crystal, case, functional, Wiberg index of the scissile Si–C bond to the leaving group, net atomic charge of the silicon centre from intrinsic atomic orbitals [e], intrinsic atomic orbital (IAO) charge of the departing carbon [e]
intermediate in the aqueous cleavage of the Si-C bond of Si(OH)3-CH3 (a cluster model of a low-k organosilicate) by water (helped by ethylenediamine), "3 further explicit waters, etchant at 1 mol/L, associative path; at this point: adduct", ωB97M-V/SMD//B3LYP-D4, 0.75, 1.76, -0.92